The (110) surface of ZnBeSi2N4 in I-4 was studied in r²SCAN+rVV10 (remark: from the mean of two faces 0.9 eV apart), where its electron affinity at the semilocal level equals 2.68 eV and its semilocal ionisation potential IP = E_vac − EV equals 6.68 eV.